Calculated properties

At the DFT-r2SCAN level, the (111) surface of HfCrSi (Pnma) shows a work function of 3.75 eV.

At the r²SCAN+rVV10 level, the (40-1) surface of Au2TlBi2 (C2/m) shows a surface energy of 0.48 J/m2.

According to HSEsol, Ge8 P1 Sb15 Zn8 (C2, No. 5) has a formation energy of -0.05 eV/atom.

At the DFT-r2SCAN level, Fe1 Ge2 La1 Mn1 (I-4m2, No. 119) shows a net magnetic moment of 0.00 μB/atom.

At the DFT-r2SCAN level, Al1 Ru5 Sc2 Si2 (P4/mbm, No. 127) shows a net magnetic moment of 0.00 μB/atom.

According to DFT-r2SCAN, Ca7 O2 Pb3 (Cmmm, No. 65) has a net magnetic moment of 0.00 μB/atom.

According to DFT-r2SCAN, Cr3 Ni12 Zn1 (P4/mmm, No. 123) has a net magnetic moment of 0.11 μB/atom.

At the HSE06 with spin-orbit coupling where it matters, at 300 K level, BaCu2S2 (Pnma) shows a density-of-states mass of the holes in HSE06 of 0.84 mₑ.

At the derived from HSE06, and from the study of doping limits (r²SCAN, against HSE06's band edges) level, Mg2 O3 Zn1 (P-3m1, No. 164) shows a span between the two doping limits of 3.41 eV.

At the r²SCAN+rVV10 level, Cu2 Ga3 Y1 (C2/m, No. 12) shows a formation energy of -0.45 eV/atom.

According to DFT-r2SCAN, LaNi3Ge2 (Imma) has a volume of 15.7 Å³/atom.

According to DFT-r2SCAN, Al1 Ga2 In1 O6 (Pna21, No. 33) has a bulk modulus of 181 GPa.